Computed values

BiH3 in Ama2, no. 40 by rev-vdW-DF2 → bulk modulus B_0 6 GPa
LuAuOS in Cmme, no. 67 by SevenNet-0 (machine-learned potential) → bulk modulus B_0 93 GPa